DFT results

r2SCAN+rVV10 run on 1T-TiS2, (0001) facet finished: semilocal electron affinity = 5.96 eV, semilocal ionisation energy = 6.09 eV